With DFT-r2SCAN, we obtain for Cr2PdNi3P3 (Amm2) a mean separation ⟨d⟩ between chromium and its 11 closest neighbors of 2.621 Å.